Calculated properties

hexafluorobutadiene adsorbed on Si0.5Ge0.5(100), with OH on each dimer's Si and H on its Ge, on alternate sides of the row, coverage 0.82 per nm², reacted: 1 of its C on 1 Ge, 1 of its C on 1 Si, inserted into a surface bond, and in the surface 1 Ge-Si bond opened / r²SCAN+rVV10 (remark: not checked against measurements; one random arrangement of the alloy; other products may be lower) / reactive adsorption energy from the gas (negative if exothermic): -1.41 eV
α-Al2O3 (space group R-3c), C on O's site next to Y on Al's site, charge -1, spin 1/2, about C1 symmetry, nucleus: Al with 5 O at 1.88 to 2.07 Å and 1 C at 1.89 Å, 1.89 Å from the atom with the most spin / HSE06 / ²⁷Al CQ: -16.7 MHz / EFG asymmetry parameter η: 0.19 / N↑ − N↓ in the atom's Voronoi cell: 0.009 electrons / integrated s spin density inside the atomic PAW sphere: -0.005 electrons / Np↑ − Np↓ in the atom's PAW sphere: -0.002 electrons / d-orbital spin population in the atom's PAW sphere: 0.005 electrons
F_O-doped rutile-type GeO2 (P42/mnm) at 1.04% O-site occupancy (7.5×10^20 cm^-3), periodic charge-neutral doping, pristine r2SCAN lattice constants, SOC not included / r²SCAN (remark: the same calculation in HSE06 missed its lab check) / optical band gap widening of the undoped host with the same number of electrons in the rigid-band model: 1.048 eV / optical mass for the same number of electrons added to the frozen bands of the undoped host: 0.412 m0 / unscreened plasmon energy of the undoped host at matched electron density in the rigid-band approximation (RBA): 1.58 eV
SiHI3* dissociation to SiHI2* + I* on the CoSi2(110) surface exposing both Co and Si / RPBE//rev-vdW-DF2 (remark: an earlier saddle may be higher; it probably has a faster way to split; no saddle, and the path may rise further; the reactant is unbound in this method, so this means little) / proposed-path barrier height above the adsorbed initial state: 0.29 eV
amorphous Ga-Zn oxide (Ga:Zn = 5:1), O atom (bonded to 3 Ga and 1 Zn; to 3 Ga without the defect; 3.63 Å from the defect) at an O vacancy (charge +2; the missing O was bonded to 3 Ga; nearest metals Ga at 1.8 Å, Ga at 1.9 Å, Ga at 2.6 Å, Ga at 3.2 Å and Ga at 3.3 Å) / LAK on r²SCAN geometries (remark: such values missed their lab check; a learned potential made the glass; includes a lasting rearrangement of the glass) / ¹⁷O quadrupole coupling constant (C_Q): 2.17 MHz
a-In–Ga–Zn–O with cation ratio In:Ga:Zn = 1:4:1, O atom (neighbours Ga at 1.95 Å (which has 5 O), Ga at 2.10 Å (5 O), In at 2.14 Å (5 O), In at 2.17 Å (6 O); 2.45 Å from the defect) at an O vacancy (charge 0; the missing O was bonded to 1 In, 2 Ga and 1 Zn; nearest metals Ga at 1.5 Å, Zn at 1.7 Å, Ga at 2.3 Å, In at 2.3 Å and Ga at 3.5 Å) / r²SCAN with a full core hole (remark: such values missed their lab check; a learned potential made the glass) / O K-edge XAS onset shift vs. the same atom in the defect-free structure: -0.09 eV / change in oxygen K-edge X-ray absorption centroid energy from that of the same atom without the defect: -0.13 eV
monoclinic-phase HfO2(-111) without adsorbates, one impact of a neutral 25 eV Xe atom, incidence along the normal, b = 1.69 Å to O at the top and b = 0.10 Å to Hf at depth 0.9 Å below the top, aimed 0.1 Å from the highest Hf atom, slab at 0 K, when the force on the projectile is greatest / RPBE on r²SCAN geometries (remark: not checked against measurements; one trajectory, not a mean) / potential energy relative to the slab at rest and the projectile at infinity: 17.07 eV
a-InGaO (In:Ga = 1:2), Ga atom (bonded to 5 O at 1.82 to 2.00 Å), quenched structure 5, no defects / LAK on r²SCAN geometries (remark: such values missed their lab check; a learned potential made the glass) / ⁷¹Ga quadrupolar coupling constant C_Q: -8.0 MHz
single tungsten adatom on Cu(111) whose surface layer is a quarter Ru / RPBE (remark: the same calculation in r2SCAN+rVV10 missed its lab check on metal adatoms; the adatom is metastable, as it's lower once it enters or rearranges the surface; the slab's magnetism may be an artefact; the added element's arrangement is assumed) / adatom adsorption energy, E_ads = E(slab+atom) − E(slab) − E(atom): -4.671 eV
a-In–Ga–Zn–O with cation ratio In:Ga:Zn = 1:3:6, In atom (bonded to 5 O; 3.78 Å from the defect) at interstitial H (charge -1; as H on metal; nearest metals Ga at 1.6 Å, Ga at 2.0 Å, Ga at 2.9 Å, In at 3.0 Å and Zn at 3.3 Å) / r²SCAN (remark: such values missed their lab check, which had only other elements; a learned potential made the glass; usually not the lowest form at this charge) / ¹¹⁵In NQCC (C_Q): -149 MHz / EFG asymmetry parameter η: 0.52
F⁻-induced Ge–O bond scission in the GeO2 model cluster Ge(OH)3-OGe(OH)3 in water, plus 6 explicit H2O, etchant conc. 1 M, proceeding associatively / B3LYP-D4/C-PCM (remark: this method missed its lab check) / free energy difference at 25 °C between the two points that fix the ωB97M-V barrier (upper minus lower): 45.6 kJ mol⁻¹
monoclinic ZrO2 (space group P21/c), Pt on Zr's site, net spin 0 μB at charge -2 and 1 μB at charge -3 / HSE06 (remark: one charge is never the lowest (negative U); such values missed their lab check) / reorganization energy in charge state -2, from the optimized geometry of charge state -3: 1.61 eV / Huang–Rhys factor for lattice relaxation after the charge-state change -3 → -2, evaluated in charge state -2: 32 / 1D effective phonon energy ħΩ, charge -2, -2/-3 CCD: 47 meV / 1D effective phonon energy ħΩ, charge -3, -2/-3 CCD: 37 meV